With r2SCAN, we obtain for cubic Fe2GaV (1 1 1) (Fm-3m, no. 225) (top layer V, then Fe) a work function of 3.75 eV.
Calculations on Sr2ZnO3 (Pnma) with r2SCAN yield an atomic volume of 14.6 Å³ per atom.
Calculations on tetragonal Ag2Eu3 (3 1 0) (P4/mbm, no. 127) (top layer Ag, then 2 Eu) with r2SCAN yield a local magnetic moment of the topmost Eu atoms of 6.99 Bohr magnetons.
With r2SCAN, we obtain for the S–C complex (S_C–C_i) in cubic diamond (C) (remark: the host may rearrange around S_C–C_i(0)) a binding energy for S_C^{0} + C_i^{0} -> (S_C-C_i)^{0} (positive = bound) of 5.75 eV.
Calculations on a single manganese impurity atom in hexagonal NTa2 (P-31m, no. 162) with r2SCAN (remark: it replaces Ta; with a chemical potential of -0.39 eV for the replaced atom) yield a solution energy relative to the elemental solute of 0.90 eV.
With r2SCAN+rVV10 with HSE06 band edges, we obtain for a Pr atom occupying a K lattice site in tetragonal AsK2Mg2P (P4mm, no. 99) (1b (0.5 0.5 0.28), allowed μi giving the lowest defect E_form) a defect formation energy E^f for a mid-gap Fermi level of 1.30 eV.
Calculations on a N atom occupying an O lattice site in hexagonal BO3SbSr3 (P63/mmc, no. 194) with r2SCAN with HSE06 band edges (remark: further charges may be stable) yield a zero-phonon line energy E_ZPL for capture of an electron by the defect with charge 0 of 2.00 eV, a Franck–Condon relaxation energy on electron trapping by the 0 charge state of 0.67 eV, a mean phonon energy Eph for capture of an electron by the 0 charge state of 70 meV, a lower-bound Huang-Rhys factor for capture of an electron by the defect with charge 0 of 9.6, a classical electron capture barrier for charge state 0 of 0.65 eV and an emission peak energy for radiative electron capture in charge state 0 of 1.32 eV.
Calculations on a C atom occupying an O lattice site in triclinic MgO7S2 (P-1, no. 2) (2i position, fractional coordinates 0.22, 0.52, 0.86) with r2SCAN with HSE06 band edges yield a transition level ε(+/2+) measured from the VBM of 1.78 eV, a transition level ε(+/2+) measured down from the CBM of 6.09 eV, a transition level ε(0/+) measured from the VBM of 2.79 eV, a transition level ε(0/+) measured down from the CBM of 5.07 eV, a transition level ε(-/0) measured from the VBM of 4.42 eV and a transition level ε(-/0) measured down from the CBM of 3.44 eV.
Measurements on CSi (phase not stated) find a work function of 3.5 eV (thermionic emission). With r2SCAN, we obtain for 51R-CSi (10-11) (top layer CSi, then CSi, CSi, CSi and Si9C9) a work function of 4.89 eV.
Calculations on the Al–Zn complex (Al_Ga–Zn_Ga) in wurtzite GaN (P63mc, no. 186) with HSE06 yield a total magnetization for charge state q = 0 of 1 Bohr magnetons and a total magnetization for charge state q = -1 of 0 Bohr magnetons.
With r2SCAN with HSE06 band edges, we obtain for Sb on Ge's site in Mg2GeO4 (Pnma) a zero-phonon transition energy for hole capture by the q = 0 defect of 3.54 eV, a lattice relaxation energy for hole capture by the 0 charge state of 1.42 eV, a mean phonon energy ħω for hole capture at q = 0 of 64 meV, a S (Huang–Rhys, lower bound) for h⁺ capture at q = 0 of 22.2, a classical activation energy for non-radiative capture of a hole by the defect with charge 0 of 0.80 eV and a photoluminescence peak energy for radiative recombination of a valence-band hole with the defect in charge state 0 of 2.13 eV.
Calculations on orthorhombic AgAlSTe (1 1 0) (I212121, no. 24) (top layer AgAlTe2, then S and, on the other side, top layer S, then AgAl) with r2SCAN+rVV10 yield an average surface energy of the two slab faces of 0.51 J m-2 and a mean direction-averaged surface stress (tensile positive) of 0.5 N/m.
Calculations on tetragonal As4MgSi2Zn (0 0 1) (I-4, no. 82) (top layer a half layer of MgSi, then 2 As, from the bulk band edges) with HSE06 yield an ionization potential of 4.70 eV.
With r2SCAN, we obtain for famatinite-type AsCu3Se4 (1 0 2) (top layer AsCu3Se4, then AsCu3Se4) a scalar surface stress ½ Tr f (positive if tensile) of 0.5 N/m.
Calculations on a Cl atom occupying an O lattice site in orthorhombic O4SrY2 (Cmcm, no. 63) (growth environment most conducive to this defect, lattice site 4c (0, 0.45, 0.25)) with r2SCAN with HSE06 band edges yield a formation energy in the +1 charge state with the Fermi level at the valence band maximum of -2.20 eV and a formation energy in the 0 charge state with the Fermi level at the valence band maximum of 2.47 eV.
With HSE06, we obtain for the (001) surface of Ca2NiWO6 (P21/c) (ending in 2 O over NiW, from the bulk band edges) an electron affinity χ of 2.99 eV.
With r2SCAN, we obtain for the (010) surface of PN2H (P212121) (ending in H over N and N) an outward relaxation of surface H atoms relative to the slab center of 0.55 Å.
Calculations on a native Hg interstitial in orthorhombic BeHgSe2 (Pna21, no. 33) (optimal growth conditions for forming the defect) with r2SCAN with HSE06 band edges yield a formation energy in the +2 charge state with the Fermi level at the valence band maximum of 0.20 eV, a formation energy in the 0 charge state with the Fermi level at the valence band maximum of 3.16 eV, a formation energy in the -1 charge state with the Fermi level at the valence band maximum of 5.00 eV and a formation energy in the -2 charge state with the Fermi level at the valence band maximum of 6.98 eV.
Calculations on the (021) surface of Ga3Al (Cmmm) (ending in Ga3Al over Ga3Al) with r2SCAN yield a γ_surf of 0.49 J m-2.
Calculations on pseudocubic P4Si3 (1 1 1) (P-43m, no. 215) (top layer P, then 3 P and, on the other side, top layer 3 Si, then 3 P) with r2SCAN yield an average surface energy of the two slab faces of 0.95 J m-2 and a mean direction-averaged surface stress (tensile positive) of 0.4 N/m.
With r2SCAN, we obtain for the Lu–V antisite pair in zircon LuO4V (charge: 0) a ΔE for site exchange of a nearby atom pair of 6.58 eV.
With HSE06, we obtain for orthorhombic AlMgNO (1 0 0) (Pca21, no. 29) (top layer MgAlN, then O, from the bulk band edges) an ionization potential of 5.97 eV.
With r2SCAN, we obtain for the C–Ca complex (C_O–Ca_Zr) in monoclinic O2Zr (P21/c, no. 14) (remark: the host may rearrange around C_O–Ca_Zr(+2)) a transition level ε(2+/4+) measured from the VBM of 1.92 eV.
Calculations on In2Mo3O12 (Pbcn) with r2SCAN yield a closest Mo–O contact distance of 1.76 Å and a closest In–O contact distance of 2.12 Å.